m-HfO2(-111), clean before modification, with 6.9 O nm⁻² converted to 2 Cl each, 1.31 nm² supercell; r2SCAN+rVV10 (remark: a rebuilt layer, which a real surface needn't reach); q_Cl from Bader charge analysis, averaged over added Cl with 1 Hf in the first coordination shell -0.59 e; mean Cl-Hf bond length for added Cl bonded to 1 Hf 2.324 Å
F-covered cubic TaN(100) at a coverage of 2.6 F atoms/nm², starting from the clean surface, 0.77 nm² supercell; r2SCAN+rVV10 (remark: the starting surface has a lower form); q_F from Bader charge analysis, averaged over added F with 1 Ta in the first coordination shell -0.71 e; mean F-Ta bond length for added F bonded to 1 Ta 1.917 Å
initially bare Ru(0001), after adsorbing 11.9 Br per nm², 0.76 nm² cell; r2SCAN+rVV10 (remark: a rebuilt layer, which a real surface needn't reach); mean QTAIM charge of added bromine bonded to 2 neighbouring Ru, with at least one such neighbour more than 0.6 Å above it -0.32 e; average d(Br–Ru) (added Br bound to 2 Ru, one or more of which sit over 0.6 Å above it) 2.498 Å
hydroxylated α-Al2O3(0001), with 15.3 bridging OH per nm², after replacing 0.7 OH per nm² by Cl, 1.37 nm² cell; r2SCAN+rVV10; q_Cl from Bader charge analysis, averaged over added Cl with 1 Al in the first coordination shell -0.83 e; mean Cl-Al bond length for added Cl bonded to 1 Al 2.433 Å
low (α) cristobalite SiO2(101) with 4.9 nm⁻² single silanols, after Cl substitution of 2.5 nm⁻² OH, 1.63 nm² supercell; r2SCAN+rVV10; q_Cl from Bader charge analysis, averaged over added Cl with 1 Si in the first coordination shell -0.78 e; mean Cl-Si bond length for added Cl bonded to 1 Si 2.034 Å
initially bare anatase TiO2(101) surface at an adsorbed HCl coverage of 2.6 nm⁻², 1.16 nm² supercell; r2SCAN+rVV10; q_Cl from Bader charge analysis, averaged over added Cl with 1 Ti in the first coordination shell -0.59 e; mean Cl-Ti bond length for added Cl bonded to 1 Ti 2.286 Å
Ir(111) slab, initially bare, with F surface coverage of 3.9 atoms per square nanometre, 0.76 nm² supercell; r2SCAN+rVV10; q_F from Bader charge analysis, averaged over added F with 1 Ir in the first coordination shell -0.55 e; mean F-Ir bond length for added F bonded to 1 Ir 1.918 Å
bare AlN(10-10) following hydrogen adsorption, 4.3 × 10¹⁴ cm⁻² H added, 0.93 nm² supercell; r2SCAN+rVV10; q_H from Bader charge analysis, averaged over added H with 1 Al in the first coordination shell -0.78 e; mean H-Al bond length for added H bonded to 1 Al 1.601 Å
hydroxylated β-Ga2O3(010), with 5.8 terminal OH and 5.8 bridging OH per nm², after adsorbing 1.5 HF per nm², 1.37 nm² cell; r2SCAN+rVV10; q_F from Bader charge analysis, averaged over added F with 1 Ga in the first coordination shell -0.79 e; mean F-Ga bond length for added F bonded to 1 Ga 1.855 Å
a rearranged form of fluorinated wurtzite ZnO(10-10), with F, after adsorbing 1.5 HF per nm², 1.34 nm² cell; r2SCAN+rVV10 (remark: a rebuilt layer, which a real surface needn't reach); q_F from Bader charge analysis, averaged over added F with 2 Zn in the first coordination shell -0.74 e; mean F-Zn bond length for added F bonded to 2 Zn 1.918 Å
hydroxylated bixbyite In2O3(111), with 3.4 bridging OH per nm², after adsorbing 3.4 HCl per nm², 1.78 nm² cell; r2SCAN+rVV10 (remark: a rebuilt layer, which a real surface needn't reach); q_Cl from Bader charge analysis, averaged over added Cl with 1 In in the first coordination shell -0.67 e; mean Cl-In bond length for added Cl bonded to 1 In 2.516 Å
Ge(100) slab with HF uptake of 3.1 molecules per square nanometre, built from the bare p(2×2) surface with buckled dimers, 1.28 nm² supercell; r2SCAN+rVV10; q_F from Bader charge analysis, averaged over added F with 1 Ge in the first coordination shell -0.71 e; mean F-Ge bond length for added F bonded to 1 Ge 1.752 Å
silicon (110) surface, fully hydrogen-terminated with one H per top Si atom, after adsorbing 3.2 HCl per nm², 1.25 nm² supercell; r2SCAN+rVV10 (remark: a rebuilt layer, which a real surface needn't reach); q_Cl from Bader charge analysis, averaged over added Cl with 1 Si in the first coordination shell -0.77 e; mean Cl-Si bond length for added Cl bonded to 1 Si 2.057 Å
rearranged model of OH-containing a-InGaZnO4 with HF adsorbed at an areal density of 3.4 nm⁻², 1.16 nm² supercell; r2SCAN+rVV10 (remark: a rebuilt layer, which a real surface needn't reach; one patch of a glass that a learned potential made); q_F from Bader charge analysis, averaged over added F with 1 Ga in the first coordination shell -0.78 e; mean F-Ga bond length for added F bonded to 1 Ga 1.831 Å
initially bare Si0.5Ge0.5(100), with buckled dimers (p(2×2)), after adsorbing 9.8 F per nm², 1.23 nm² supercell; r2SCAN+rVV10 (remark: a rebuilt layer, which a real surface needn't reach; one random arrangement of the alloy); q_F from Bader charge analysis, averaged over added F with 1 Si in the first coordination shell -0.87 e; mean F-Si bond length for added F bonded to 1 Si 1.587 Å
initially clean m-ZrO2(-111) with an adsorbed HCl density of 3.0 × 10¹⁴ cm⁻², 1.33 nm² supercell; r2SCAN+rVV10; q_Cl from Bader charge analysis, averaged over added Cl with 1 Zr in the first coordination shell -0.72 e; mean Cl-Zr bond length for added Cl bonded to 1 Zr 2.555 Å
Pt(111) slab, initially bare, with H surface coverage of 22.5 atoms per square nanometre, 0.80 nm² supercell; r2SCAN+rVV10 (remark: a rebuilt layer, which a real surface needn't reach; r2SCAN+rVV10's magnetism here may be an artefact); q_H from Bader charge analysis, averaged over added H with 1 Pt in the first coordination shell 0.01 e; mean H-Pt bond length for added H bonded to 1 Pt 1.549 Å
reconstructed hydroxylated hexagonal La2O3(0001) (OH-terminated) with 5.0 OH/nm² replaced by F, 1.20 nm² supercell; r2SCAN+rVV10; q_F from Bader charge analysis, averaged over added F with 3 La in the first coordination shell -0.82 e; mean F-La bond length for added F bonded to 3 La 2.481 Å
Pd(111) slab, initially bare, with H surface coverage of 5.1 atoms per square nanometre, 0.79 nm² supercell; r2SCAN+rVV10 (remark: its electronic state is in doubt; r2SCAN+rVV10's magnetism here may be an artefact); mean QTAIM charge of added hydrogen bonded to 3 neighbouring Pd in an fcc hollow -0.11 e; avg. H-Pd bond length (fcc hollow, added H bonded to 3 Pd) 1.794 Å
HCl-adsorbed bixbyite Y2O3(111) (0.5 HCl/nm², initially bare), 1.94 nm² supercell; r2SCAN+rVV10; q_H from Bader charge analysis, averaged over added H with 1 O in the first coordination shell 0.57 e; mean H-O bond length for added H bonded to 1 O 0.962 Å
β-Si3N4(0001) precovered with 6.0 F nm⁻² and 6.0 NH nm⁻², with a further 4.0 HF nm⁻² adsorbed, 1.50 nm² supercell; r2SCAN+rVV10 (remark: a rebuilt layer, which a real surface needn't reach); q_F from Bader charge analysis, averaged over added F with 1 Si in the first coordination shell -0.88 e; mean F-Si bond length for added F bonded to 1 Si 1.589 Å
initially bare Cu(111), after adsorbing 6.1 O per nm², 0.66 nm² cell; r2SCAN+rVV10; mean Bader charge (added O bonded to 3 Cu, in an hcp hollow) -0.97 e; mean O-Cu bond length (added O bonded to 3 Cu, in an hcp hollow) 1.865 Å
Ni(110) slab, initially bare, with H surface coverage of 1.5 atoms per square nanometre, 0.68 nm² supercell; r2SCAN+rVV10 (remark: its electronic state is in doubt); q_H from Bader charge analysis, averaged over added H with 3 Ni in the first coordination shell -0.30 e; mean H-Ni bond length for added H bonded to 3 Ni 1.707 Å
Mo(110) slab, initially bare, with H surface coverage of 1.2 atoms per square nanometre, 0.84 nm² supercell; r2SCAN+rVV10; q_H from Bader charge analysis, averaged over added H with 3 Mo in the first coordination shell -0.50 e; mean H-Mo bond length for added H bonded to 3 Mo 1.996 Å
initially bare Al(111), after adsorbing 10.9 I per nm², 0.83 nm² cell; r2SCAN+rVV10 (remark: a rebuilt layer, which a real surface needn't reach); q_I from Bader charge analysis, averaged over added I with 1 Al in the first coordination shell -0.70 e; mean I-Al bond length for added I bonded to 1 Al 2.496 Å
initially bare TiN(100), after replacing 1.4 N per nm² by 2 O each, 0.71 nm² cell; r2SCAN+rVV10 (remark: a rebuilt layer, which a real surface needn't reach); q_O from Bader charge analysis, averaged over added O with 5 Ti in the first coordination shell -1.41 e; mean O-Ti bond length for added O bonded to 5 Ti 2.195 Å
initially bare NiO(100), after replacing 2.9 O per nm² by 2 Cl each, 1.38 nm² supercell; r2SCAN+rVV10 (remark: a rebuilt layer, which a real surface needn't reach); q_Cl from Bader charge analysis, averaged over added Cl with 2 Ni in the first coordination shell -0.58 e; mean Cl-Ni bond length for added Cl bonded to 2 Ni 2.308 Å
4H-SiC(0001), with one H on each top Si atom, after adsorbing 6.1 HF per nm², 0.98 nm² cell; r2SCAN+rVV10 (remark: a rebuilt layer, which a real surface needn't reach; on the hexagonally stacked one of this polytype's two terraces); q_F from Bader charge analysis, averaged over added F with 1 Si in the first coordination shell -0.86 e; mean F-Si bond length for added F bonded to 1 Si 1.577 Å